Q: What does transition-state theory with Eckart tunneling on ωB97M-V//ωB97X-D3(BJ) give for the gas-phase reaction HfI4 + cyclo[NHSiH2NHSiH2] → Hf(cyclo[NSiH2NHSiH2])I3 + HI (second reactant: a molecular model of a silazane ring of two Si; surface modeled: silicon nitride) (remark: not checked against measurements; a structure keeps a stray imaginary mode)?
A: The log10 of the ratio of reaction rate to collision rate at 100 °C in the high-pressure limit is -10.6, the log10 of the ratio of reaction rate to collision rate at 200 °C in the high-pressure limit is -9.5, the log10 of the ratio of reaction rate to collision rate at 300 °C in the high-pressure limit is -8.8 and the log10 of the ratio of reaction rate to collision rate at 400 °C in the high-pressure limit is -8.2.

Task: estimate the r²SCAN with HSE06 band edges result for O on N's site in wurtzite AlN (space group P63mc) (with the pure elements as reservoirs) (remark: not checked against measurements).
Answer: formation energy with the Fermi level at midgap -2.19 eV and preferred defect charge q with the electron chemical potential at mid-gap 1 e

Task: estimate the PBEsol result for perovskite BaTiO3 with 1 Sc for Ti and 1 Ta for Ti in 8 formula units (lowest arrangement found, stress-free, space group Cm, pseudocubic axes a ≤ b ≤ c) (remark: not checked against measurements; includes local shifts around the defects).
Answer: mean Ti polar displacement ⟨ua⟩ 0.070 angstrom, polar displacement parallel to b averaged over titanium sites 0.070 angstrom and mean polar off-centring of titanium along the c axis 0.146 angstrom

Task: estimate the r²SCAN on r²SCAN+rVV10 geometries result for the reaction B-C + H2 → B-H + H-C of one molecule with one B-C bond in SiBCN (amorphous, 8 at% H, model formula Si28B24N54C8H10) (for a single B–C bond of 1.55 Å chosen as representative, the attacked B having 2 N and 1 C nearest neighbours and the leaving C having 2 B and 2 Si, at 99°, 111° and 118° to the bond) (remark: not checked against measurements; the glass is a bond-switching model; this glass's gap and easiest reactions may be those of defects).
Answer: E(pre-reaction complex) − E(empty glass) − E(free molecule) -0.01 eV

Task: estimate the r²SCAN+rVV10 result for a free-standing slab model of the anatase (I41/amd) TiO2 (001) surface containing 6 cation layers (2×2 lateral supercell (A = 57 Å²), top and bottom surfaces each carrying 6 H2O) (remark: not checked against measurements; some molecules are loosely bound and turn easily; sensitive to the arrangement of H).
Answer: ⟨d_bond⟩ in cation layer 1 from the higher-E_vac face 1.942 angstrom, ⟨d_bond⟩ in cation layer 2 from the higher-E_vac face 1.947 angstrom, ⟨d_bond⟩ in cation layer 3 from the higher-E_vac face 1.944 angstrom, ⟨d_bond⟩ in cation layer 4 from the higher-E_vac face 1.944 angstrom, ⟨d_bond⟩ in cation layer 5 from the higher-E_vac face 1.946 angstrom and ⟨d_bond⟩ in cation layer 6 from the higher-E_vac face 1.938 angstrom

Task: estimate the harmonic transition-state theory on rev-vdW-DF2 result for the elementary step SiF2CH3* → SiFCH3* + F* over the silicon-terminated (021) facet of C49-phase TiSi2 (axis convention a < c < b) (remark: this method missed its lab check on barriers).
Answer: 200 °C forward rate constant, log10(k/s⁻¹) 4.6, 300 °C forward rate constant, log10(k/s⁻¹) 6.0, 400 °C forward rate constant, log10(k/s⁻¹) 6.9 and log10 of the reverse reaction rate per site in s⁻¹ at unit coverages and 300 °C 7.3

Task: estimate the ωB97M-V//ωB97X-D3(BJ) result for the gas-phase dissociative ionization e⁻ + Ru(CO)3(NCMe) → Ru(CO)3 + MeCN⁺ + 2 e⁻ (NCMe: acetonitrile) (remark: not checked against measurements).
Answer: Eth (thermochemical, 0 K) 13.21 eV

Q: What does HSE06 ΔSCF on r²SCAN+rVV10 geometries give for a surface Hf atom (bonded to 6 O, and to Br of the adsorbate; 1.9 Å below the adsorbate-free surface's top heavy atom) beside intact adsorbed HBr on hydroxylated m-HfO2(-111) slab with 2.3 singly coordinated and 2.3 bridge-bonded OH groups per nm² of surface (surface concentration Γ = 0.76 nm⁻²) (remark: its lab check passed, but had no case like this; at best metastable, as a reacted form is lower; less sure for a transition metal in a compound)?
A: The hafnium 4f7/2 core-electron binding energy shift (ΔCEBE) from the same level in the substrate is 0.22 eV.

Task: estimate the ωB97M(2)//PBE0-D3(BJ) result for the gas-phase reaction Te(CF3)Cl → TeCl + CF3 (remark: spin-orbit coupling is treated only roughly).
Answer: BDE at 298 K 204.8 kJ mol⁻¹

Q: What does PBE0-D3(BJ) give for the gas-phase reaction HfCp(OMe)3 → HfCp(OMe)2 + OMe?
A: The Hf-O bond length to the leaving ligand in the reactant is 1.926 angstrom, the total Wiberg-Mayer bond order to the leaving ligand is 0.97, the relaxed force constant of the bond that breaks is 342 N/m, the net charge on the dissociating ligand in the undissociated reactant from Bader analysis is -0.67 e and the electronic dissociation energy with fragments kept at their geometries in the reactant is 492 kJ mol⁻¹.

Task: estimate the transition-state theory on r²SCAN+rVV10 result for bis(ethylcyclopentadienyl)ruthenium adsorbed on a full inhibitor layer of butylamine (bound by BuNH2 → C4H10N* + ½ H2; 6.1 per nm²), less one molecule per cell, on clean (111) surface of copper (1.48 nm² surface unit cell) (remark: not checked against measurements; with estimated vibrations).
Answer: Arrhenius activation energy for molecular desorption (250 °C) 0.62 eV, log10 of the pre-exponential for desorption of the adsorbed molecule without reaction, in s⁻¹, at 250 °C 18.2, lg(k_des/s⁻¹), molecular desorption, T = 150 °C 10.8 and lg(k_des/s⁻¹), molecular desorption, T = 250 °C 12.3

Q: What does r²SCAN give for hydrogen interstitial defect in a-In-Sn-O, In/Sn = 9/1 (charge -1, H coordinated by 2 In (1.87 Å, 1.98 Å), nearest-neighbour O of H at 2.55 Å) (remark: a learned potential made the glass; this method's wavenumbers just missed their lab check)?
A: The maximum harmonic vibrational wavenumber of H is 1431 cm⁻¹ and the Bader net charge on hydrogen is -0.44 e.

Task: estimate the scalar-relativistic LDA result for an isolated pair of neutral Si and Te atoms (lowest electronic state found, relative to the separate atoms) (remark: not checked against measurements).
Answer: potential energy of interaction with the atoms 1.2 Å apart 53.29 eV, potential energy of interaction with the atoms 1.3 Å apart 35.05 eV, potential energy of interaction with the atoms 1.4 Å apart 22.05 eV, potential energy of interaction with the atoms 1.5 Å apart 12.73 eV, potential energy of interaction with the atoms 1.6 Å apart 6.148 eV and potential energy of interaction with the atoms 1.8 Å apart -1.488 eV

Task: estimate the scalar-relativistic ωB97M-V result for an isolated pair of neutral La and W atoms (lowest electronic state found, relative to the separate atoms) (remark: not checked against measurements; lacks spin-orbit coupling, which matters here).
Answer: potential energy of interaction with the atoms 1.1 Å apart 193.2 eV, potential energy of interaction with the atoms 1.2 Å apart 122.2 eV, potential energy of interaction with the atoms 1.3 Å apart 77.06 eV, potential energy of interaction with the atoms 1.4 Å apart 47.50 eV, potential energy of interaction with the atoms 1.5 Å apart 28.39 eV and potential energy of interaction with the atoms 1.6 Å apart 16.12 eV

Q: What does harmonic transition-state theory on rev-vdW-DF2 give for the reaction CH3C(CH3)NCHCH* → CH3CCH3* + CHCHN* on Si-terminated NiSi2(111) (remark: this method missed its lab check on barriers)?
A: The 200 °C forward rate constant, log10(k/s⁻¹) is 7.5, the 300 °C forward rate constant, log10(k/s⁻¹) is 8.7, the 400 °C forward rate constant, log10(k/s⁻¹) is 9.5 and the log10 of the reverse reaction rate per site in s⁻¹ at unit coverages and 300 °C is 10.6.

Task: estimate the r²SCAN+rVV10 result for SiMe3(NHSiMe3) adsorbed on bare θ-TaN(0001), ending in Ta (undissociated, 1.12 molecules/nm²) (remark: the surface is metastable, as it has a lower form; at best metastable, as a reacted form is lower in r2SCAN+rVV10).
Answer: minimum C-Ta distance between adsorbate C and surface Ta 2.65 angstrom, minimum N-Ta distance between adsorbate N and surface Ta 2.53 angstrom, minimum H-Ta distance between adsorbate H and surface Ta 2.21 angstrom, largest-magnitude change in Si-N bond length on adsorption (signed) 0.059 angstrom, largest-magnitude change in C-H bond length on adsorption (signed) 0.036 angstrom and largest-magnitude change in Si-C bond length on adsorption (signed) -0.018 angstrom